tetragonal Ti4RuCu (P4/mmm); r²SCAN; EFG tensor eigenvalue Vzz for Ru: 2.00 ×10²¹ V/m²; quadrupole asymmetry parameter for ruthenium: 0.00; magnitude of CQ(Ru): 22.2 MHz; highest Ru NQR frequency: 6.66 MHz; EFG tensor eigenvalue Vzz for Cu: -4.47 ×10²¹ V/m²; quadrupole asymmetry parameter for copper: 0.00
PSe3Cl (P21); r2SCAN+rVV10; EFG tensor eigenvalue Vzz for P: 5.33 ×10²¹ V/m²; quadrupole asymmetry parameter for phosphorus: 0.87; EFG tensor eigenvalue Vzz for Cl: 27.4 ×10²¹ V/m²; quadrupole asymmetry parameter for chlorine: 0.03; magnitude of CQ(Cl): 54.1 MHz; highest Cl NQR frequency: 27.0 MHz